DFT results

formula & symmetry & case & theory & substitution energy [eV] \\
\hline
Ba$_{2}$HfO$_{6}$Pb & P4/mmm, No. 123 & F-on-O substitution (F$_{O}$) (next to 1 Hf and 1 Pb), 1/24 substitution & SevenNet-l3i5+D3(BJ) (machine-learned potential) & -1.59 \\
Cd$_{5}$MgTe$_{6}$ & P3m1, No. 156 & Zn-on-Cd substitution (Zn$_{Cd}$) (site 4 of 5), 1/15 substitution & PBEsol & 0.03 \\